Simulation summary

Compound & Space group & System & Method & Density of states within about 0.2 eV of the Fermi level [states/eV per atom] \\
\hline
Ag(311) surface & Fm-3m & slab thickness = 8.6 Å & HISS & 0.248 \\
Ga$_5$NiSc$_6$(010) surface & Cmmm & slab thickness = 6.9 Å & DFT-HSE06 & 0.531 \\